Calculated properties

We ran PBE on an ultrathin sheet of ordered SnSe0.5S1.5 (in-plane ε_xx = ε_yy = +3%) (remark: without LO-TO splitting) and found that its maximum zone-center phonon frequency (no LO-TO splitting) is 308 cm-1.